First-principles data

Task: estimate the r²SCAN result for BeGeSi5N8 in Pm, monoclinic.
Answer: formation energy -0.99 eV/atom

Q: What does r²SCAN give for lanthanum bismuth oxide (LaBiO3) in C2/m, monoclinic?
A: The formation energy is -2.52 eV/atom.

Task: estimate the GGA-PBEsol result for Sr4ThB10C10 in P4/m, tetragonal.
Answer: formation energy -0.33 eV/atom

Q: What does r²SCAN give for NiN2 in Pnnm?
A: The formation energy is 0.15 eV/atom.

Q: What does r²SCAN give for Na2BaCuGaSi3 in Pmn21?
A: The formation energy is -0.24 eV/atom.

Q: What does r²SCAN give for Pb2ZnSeF4 in Imm2, orthorhombic?
A: The formation energy is -2.11 eV/atom.

Q: What does r²SCAN0 give for Ba26TmO26N in Fm-3m, cubic?
A: The formation energy is -2.71 eV/atom.

Task: estimate the HSE result for calcium hafnium zirconium oxide (Ca2HfZrO6) in P21/c, monoclinic.
Answer: formation energy -3.44 eV/atom

Q: What does r²SCAN give for GeSi3 in R-3m, rhombohedral?
A: The formation energy is 0.01 eV/atom.

Q: What does r²SCAN give for Ho3CuSiSe7 in P63?
A: The formation energy is -1.52 eV/atom.

Task: estimate the r²SCAN result for beryllium aluminum vanadium oxide (BeAlVO4) in Pnma, orthorhombic.
Answer: formation energy -2.98 eV/atom

Q: What does r²SCAN give for intermetallic Y2Re3Ir in R-3m, rhombohedral?
A: The formation energy is -0.38 eV/atom.

Q: What does r²SCAN+rVV10 give for As2Te in P-3m1, trigonal?
A: The formation energy is 0.05 eV/atom.

Task: estimate the r²SCAN result for scandium iridium arsenide (ScIr5As) in P4/mmm, tetragonal.
Answer: formation energy -0.36 eV/atom

Q: What does optB86b-vdW give for dysprosium lutetium copper oxide (DyLuCu2O4) in P2/m, monoclinic?
A: The formation energy is -2.50 eV/atom.

Task: estimate the HSE result for Be2PCl in Pna21, orthorhombic.
Answer: formation energy -0.65 eV/atom